DFT results

tungstenite (WS2) (P63/mmc), v_S-H_i complex, 2H polytype, experimental lattice constants, charge state +1 | r²SCAN (remark: such values missed their lab check, which had only other elements) | initial-state W 4f binding-energy shift from the perfect crystal (mean over 3 atoms 2.2 Å from the defect's centre): 0.67 eV | initial-state S 2p binding-energy shift from the perfect crystal (one atom 2.9 Å from the defect's centre): 0.44 eV | initial-state S 2p binding-energy shift from the perfect crystal (mean over 6 atoms 3.1 Å from the defect's centre): 0.47 eV | initial-state S 2p binding-energy shift from the perfect crystal (mean over 3 atoms 3.8 Å from the defect's centre): 0.17 eV | initial-state W 4f binding-energy shift from the perfect crystal (mean over 2 atoms 3.8 Å from the defect's centre): 0.46 eV | initial-state S 2p binding-energy shift from the perfect crystal (mean over 5 atoms 4.2 Å from the defect's centre): 0.55 eV